First-principles data

compound	symmetry	case	functional	remark	result
SrCa2WO6	R3	at 300 K	r²SCAN	-	lattice thermal conductivity (a) 3.8 W/(m K); lattice thermal conductivity (b) 3.8 W/(m K); lattice thermal conductivity (c) 3.3 W/(m K)
GaAg2S3	Cc, No. 9	temperature: 300 K	r²SCAN	metallic, and in good metals electrons carry most of the heat; the lattice part leaves out scattering by electrons, so may be too high	lattice thermal conductivity 1.2 W/(m K); isotopically pure lattice thermal conductivity 1.2 W/(m K); lattice thermal conductivity in 100 nm grains 0.84 W/(m K); lattice thermal diffusivity 0.71 mm²/s; isochoric heat capacity 1.74 MJ/(m³ K); heat capacity weighted anharmonic linewidth percent of frequency 3.1
ScY3O6	Ia-3, No. 206	temperature: 600 K	r²SCAN	-	lattice thermal conductivity 4.5 W/(m K); isotopically pure lattice thermal conductivity 4.5 W/(m K); lattice thermal conductivity in 100 nm grains 3.4 W/(m K); lattice thermal diffusivity 1.6 mm²/s; isochoric heat capacity 2.76 MJ/(m³ K); heat capacity weighted anharmonic linewidth percent of frequency 4.0
AlInTe3	Cc, No. 9	temperature: 300 K	r2SCAN+rVV10	-	lattice thermal conductivity (a) 2.6 W/(m K); lattice thermal conductivity (b) 1.8 W/(m K); lattice thermal conductivity (c) 2.8 W/(m K)